Computed values

Compound  Symmetry  Functional  Calculated band gap [eV]  measured
WSeTe  P63mc, #186  HSE06@PBE  1.2  -
corundum-type gallium oxide  -  DFT (PBE)  2.8  band gap = 5.1 eV (α, corundum)